DFT results

Crystal & Symmetry & Functional & √⟨u_a²⟩ of Sb at 298 K [Å] & Root-mean-square displacement of antimony atoms along b at 298 K [Å] & u$_{rms}$,∥c(Sb, 298 K) [Å] & √⟨u_a²⟩ of As at 298 K [Å] & Root-mean-square displacement of arsenic atoms along b at 298 K [Å] & u$_{rms}$,∥c(As, 298 K) [Å] \\
\hline
SnCdSbAs & I2$_{1}$2$_{1}$2$_{1}$ & r²SCAN+rVV10 & 0.120 & 0.125 & 0.119 & 0.117 & 0.116 & 0.127 \\